Calculated properties

r2SCAN+rVV10 shifted to the HSE06 gap gives TlInP2S6 in P-1 a lowest photon energy with direct absorption coefficient α_dir ≥ 1 μm⁻¹ of 3.03 eV, a calculated excess of the optical onset over the energy gap of 0.26 eV, a lowest photon energy with direct absorption coefficient α_dir ≥ 10 μm⁻¹ of 3.47 eV, an optical absorption coefficient for vertical transitions at a wavelength of 589 nm of 0.00 per μm and a maximum theoretical PV efficiency for a 0.5-micrometer-thick absorber (direct absorption only) of 4.1 %.
HSE06 gives U2MgRb2Se6 in C2/m a calculated band gap of 2.05 eV.